{"formula": "CoTi2O5", "sg": "Cmcm, no. 63", "xc": "Boltzmann equation in the hybrid HSE06", "wave-like tunneling fraction of κL at 300 K from the Boltzmann transport equation with HSE06 [%]": 8.66, "HSE06 average phonon linewidth-to-frequency ratio at 300 K [%]": 3.3}
{"formula": "VO", "sg": "Pmmn, no. 59", "xc": "hybrid DFT (HSE06)", "remark": "without scattering by spins", "phonon thermal conductivity along a at 300 K from the BTE with HSE06 force constants [W/m·K]": 67.91, "lattice contribution to the thermal conductivity along b at 300 K (Boltzmann transport, HSE06 hybrid functional) [W/m·K]": 57.90, "c-axis lattice thermal conductivity at 300 K from the Boltzmann transport equation with HSE06 [W/m·K]": 49.50, "orientation-averaged phonon thermal conductivity at 300 K excluding phonon-isotope scattering (BTE with the HSE06 hybrid functional) [W/m·K]": 58.47, "κph at 300 K along the most thermally conductive direction, from the BTE at the HSE06 level [W/m·K]": 67.91}
{"formula": "Ag3Al", "sg": "Fm-3m, no. 225", "xc": "G0W0 from r2SCAN", "G0W0 electron lifetime at 2 eV [fs]": 21.9, "hot-electron inelastic mean free path at 2 eV calculated with G0W0 [nm]": 22.3, "hot-electron inelastic mean free path at 5 eV calculated with G0W0 [nm]": 4.23, "G0W0 quasiparticle lifetime of holes 2 eV below the Fermi level [fs]": 12.7, "hole IMFP at 2 eV (G0W0) [nm]": 14.5}
{"formula": "ZnSO4", "sg": "Pnma", "xc": "DFT (r2SCAN)", "elastic shear modulus [GPa]": 39, "elastic modulus (E) [GPa]": 101}
{"formula": "Fe3Co4Ge", "sg": "P4/mmm", "xc": "OFR2", "net spin moment [μB/atom]": 1.86}
{"formula": "Bi2InTaO7", "sg": "Imma", "case": "gap: G0W0, wavelength: 450, height: 90", "xc": "MPB, on r2SCAN with the gap of G0W0 from r2SCAN", "minimum pitch between two waveguides at 450 nm [nm]": 526}
{"formula": "FeIr2", "sg": "Immm, no. 71", "case": "(015) surface plane", "xc": "DFT (r2SCAN)", "workfunction [eV]": 4.98}
{"formula": "CuHgMn2O6", "sg": "C2/m, no. 12", "xc": "r2SCAN+U", "lowest zone-centre optical mode frequency [cm⁻¹]": 67}
{"formula": "knebelite (MnFeSiO4)", "xc": "r2SCAN+U", "calculated Eg (direct) [eV]": 2.66}
{"formula": "Ag2HgSe2", "sg": "C2/m, no. 12", "xc": "hybrid DFT (HSE06)", "calculated Eg (direct) [eV]": 1.83}
{"formula": "Cd2SnSiAs4", "sg": "I-4, no. 82", "xc": "hybrid DFT (HSE06)", "V/N [Å^3/atom]": 26.1}
{"formula": "Ba6BiP3", "sg": "Pmn2_1, no. 31", "xc": "hybrid DFT (HSE06)", "calculated VBM–CBM gap [eV]": 1.36}
{"formula": "NdAlGe", "sg": "I4_1md, no. 109", "case": "(110) surface plane", "xc": "DFT (r2SCAN)", "workfunction [eV]": 3.82}
{"formula": "Pd7Au5", "sg": "C2/m", "xc": "r2SCAN+rVV10", "ΔHf [eV/atom]": -0.06}
{"formula": "CdIn2GeN4", "sg": "I-42m, no. 121", "case": "(102) surface plane", "xc": "r2SCAN+rVV10", "surface energy σ [J m-2]": 1.83}
{"formula": "GaNbI8", "sg": "C2/m, no. 12", "xc": "r2SCAN+U", "ΔHf [eV/atom]": -0.56}